Task: estimate the optB88-vdW result for Y3RuZn2 [P4/mmm, no. 123] (remark: without LO-TO splitting).
Answer: top zone-centre optical mode 192 cm⁻¹

Q: What does GGA-PBEsol give for SrCuZnGa2 [I-4m2, no. 119] (remark: without LO-TO splitting)?
A: The top zone-centre optical mode is 205 cm⁻¹.